Simulation summary

- Mo(C6H6)(CO)3 on O/Mo(110) at an O precoverage of 9.1 atoms/nm², simulation cell of 1.75 nm² in the surface plane: rev-vdW-DF2 net Bader charge on the adsorbate -2.29 e, work function change on adsorption -1.00 eV, highest harmonic wavenumber of the adsorbate 3120 cm-1
- NH2 on the (111) surface of iridium precovered with 7.8 CO species per nm², simulation cell of 1.03 nm² in the surface plane: rev-vdW-DF2 (remark: the layer rearranges into a higher form than its reference, and a lower one may exist) net Bader charge on the adsorbate -0.19 e, work function change on adsorption -0.27 eV, highest harmonic wavenumber of the adsorbate 3407 cm-1